First-principles data

SnRhZr (P6̄2c), Ir_{Rh} (9-fold site), 1 in every 12 substituted by optB88-vdW -> density of states within about 0.4 eV of the Fermi level 0.423 states/eV per atom
Cu₂ScYO₄(112̄0) slab (P3̄m1), t_film = 5.0 Å by PBEsol -> electron affinity 2.0 eV
ZnHgS₂(010) slab (Pmc2₁), t_film = 13.8 Å by HSEsol (remark: doubtful: it includes the strain energy of another functional's geometry) -> surface energy 0.3 J/m²
Mo5RuAl2 (P-4m2), neutral Al-on-Mo antisite (site 1 of 2), 32-atom cell by HSE06 -> density of states within about 0.4 eV of the Fermi level 0.399 states/eV per atom